Computed values

hydrogenated amorphous silicon carbonitride (a-SiCN:H, 39 at.% H, Si36N22C28H54 cell), reaction Si-C + H2 → Si-H + H-C of one molecule with one Si-C bond, one site chosen for a low-lying product: 1.89 Å bond, attacked Si with 1 H, 1 N and 2 C neighbors, leaving C with 1 H and 3 Si neighbors, angles to the bond 90°, 110° and 146° | r²SCAN+rVV10 (remark: this method missed its lab check on reaction energies; the glass is a bond-switching model) | free energy of reaction (each gas at 1 bar, 25 °C): -0.58 eV | free energy of reaction (each gas at 1 bar, 400 °C): -0.09 eV | free energy of reaction (each gas at 1 bar, 900 °C): 0.57 eV